{"compound": "YTi0.5V0.5O3", "space_group": "Pnma", "system": "random alloy", "method": "r2SCAN+U", "enthalpy of formation [eV atom⁻¹]": -3.45}
{"compound": "monoclinic ordered ZnSnAs0.5P1.5", "space_group": "C2, No. 5", "method": "DFT (r2SCAN)", "enthalpy of formation [eV atom⁻¹]": -0.27}
{"compound": "CdTe1−xSex (x = 0.371)", "space_group": "F-43m, No. 216", "system": "statistically disordered mixed crystal", "method": "r2SCAN+rVV10", "enthalpy of formation [eV atom⁻¹]": -0.58}
{"compound": "La1.792Lu0.208O3", "space_group": "Ia-3", "system": "random alloy", "method": "DFT (r2SCAN)", "enthalpy of formation [eV atom⁻¹]": -3.68}
{"compound": "La1.25Gd0.75O3", "space_group": "Ia-3", "system": "random alloy", "method": "DFT (r2SCAN)", "enthalpy of formation [eV atom⁻¹]": -3.68}
{"compound": "monoclinic Cs2ZnAt4", "space_group": "P2_1/m, No. 11", "method": "r2SCAN+rVV10", "enthalpy of formation [eV atom⁻¹]": -1.15}
{"compound": "AgIn(Te1−xSex)2 (x = 0.625)", "space_group": "I-42d, No. 122", "system": "statistically disordered mixed crystal", "method": "r2SCAN+rVV10", "enthalpy of formation [eV atom⁻¹]": -0.43}
{"compound": "monoclinic magnesium vanadium oxide (MgV6O15)", "space_group": "Cm, No. 8", "method": "DFT (r2SCAN)", "enthalpy of formation [eV atom⁻¹]": -2.56}
{"compound": "SrAg2GeSi", "space_group": "I4mm", "method": "DFT (r2SCAN)", "enthalpy of formation [eV atom⁻¹]": -0.34}
{"compound": "Bi2Ge0.75Mn0.25Te4", "space_group": "R-3m", "system": "random alloy", "method": "r2SCAN+rVV10", "enthalpy of formation [eV atom⁻¹]": -0.23}
{"compound": "CaAl1.5Ga2.5O7", "space_group": "C2/c, No. 15", "system": "statistically disordered mixed crystal", "method": "DFT (r2SCAN)", "enthalpy of formation [eV atom⁻¹]": -2.68}
{"compound": "rhombohedral Ti2AsTe2", "space_group": "R-3m, No. 166", "method": "r2SCAN+rVV10", "enthalpy of formation [eV atom⁻¹]": -0.94}
{"compound": "LuV0.5As0.5O4", "space_group": "I41/amd", "system": "random alloy", "method": "DFT (r2SCAN)", "enthalpy of formation [eV atom⁻¹]": -2.91}
{"compound": "W(Te1−xSex)2 (x = 0.1165)", "space_group": "P6_3/mmc, No. 194", "system": "statistically disordered mixed crystal", "method": "r2SCAN+rVV10", "enthalpy of formation [eV atom⁻¹]": -0.14}
{"compound": "V3Si0.75Sn0.25", "space_group": "Pm-3n, No. 223", "system": "statistically disordered mixed crystal", "method": "DFT (r2SCAN)", "enthalpy of formation [eV atom⁻¹]": -0.40}
{"compound": "β-zinc pyrophosphate", "method": "DFT (r2SCAN)", "enthalpy of formation [eV atom⁻¹]": -2.18, "expt.": "Zn2P2O7 (C2/c): formation enthalpy -600 kcal/mol (single crystal, 298.15 K)"}
{"compound": "MoxW1−xO3 (x = 0.25)", "space_group": "P2_1/c, No. 14", "system": "statistically disordered mixed crystal", "method": "DFT (r2SCAN)", "enthalpy of formation [eV atom⁻¹]": -2.25}
{"compound": "BiWO2", "space_group": "R-3m", "method": "r2SCAN+U", "enthalpy of formation [eV atom⁻¹]": -1.19}
{"compound": "LaxY1−xAgSb2 (x = 0.5)", "space_group": "P4/nmm, No. 129", "system": "statistically disordered mixed crystal", "method": "r2SCAN+rVV10", "enthalpy of formation [eV atom⁻¹]": -0.79}
{"compound": "TixSn1−xS2 (x = 0.5)", "space_group": "Fd-3m, No. 227", "system": "statistically disordered mixed crystal", "method": "DFT (r2SCAN)", "enthalpy of formation [eV atom⁻¹]": -0.94}
{"compound": "tetragonal ordered Ba0.25Sr0.75TiO3", "space_group": "I4mm, No. 107", "method": "DFT (r2SCAN)", "enthalpy of formation [eV atom⁻¹]": -3.44}
{"compound": "orthorhombic C18H10FeN6Pd", "space_group": "Pnnm, No. 58", "method": "r2SCAN+rVV10", "enthalpy of formation [eV atom⁻¹]": 0.20}
{"compound": "trigonal thallium palladium selenide (TlPd2Se3)", "space_group": "P-3m1, No. 164", "method": "DFT (r2SCAN)", "enthalpy of formation [eV atom⁻¹]": -0.46}
{"compound": "CdZnSn2As4", "space_group": "I-4", "method": "r2SCAN+rVV10", "enthalpy of formation [eV atom⁻¹]": -0.21}
{"compound": "CaVRhO4", "space_group": "P21/c", "system": "random alloy", "method": "r2SCAN+U", "enthalpy of formation [eV atom⁻¹]": -2.27}
{"compound": "monoclinic niobium chromium carbide (Nb2Cr2C3)", "space_group": "C2/m, No. 12", "method": "DFT (r2SCAN)", "enthalpy of formation [eV atom⁻¹]": -0.38}
{"compound": "orthorhombic lanthanum vanadium oxide (La3VO6)", "space_group": "Cmc2_1, No. 36", "method": "r2SCAN+U", "enthalpy of formation [eV atom⁻¹]": -3.45}
{"compound": "Ti3AuH3", "space_group": "Pm-3n", "method": "DFT (r2SCAN)", "enthalpy of formation [eV atom⁻¹]": -0.51}
{"compound": "Ca(VxSc1−x)2O4 (x = 0.125)", "space_group": "P2_1/c, No. 14", "system": "statistically disordered mixed crystal", "method": "r2SCAN+U", "enthalpy of formation [eV atom⁻¹]": -3.65}
{"compound": "monoclinic SnGe2As3", "space_group": "C2/m, No. 12", "method": "r2SCAN+rVV10", "enthalpy of formation [eV atom⁻¹]": -0.04}
{"compound": "(AsxSb1−x)2Te3 (x = 0.1)", "space_group": "R-3m, No. 166", "system": "statistically disordered mixed crystal", "method": "r2SCAN+rVV10", "enthalpy of formation [eV atom⁻¹]": -0.12}
{"compound": "stoiberite (Cu5V2O10)", "method": "DFT (r2SCAN)", "enthalpy of formation [eV atom⁻¹]": -1.48}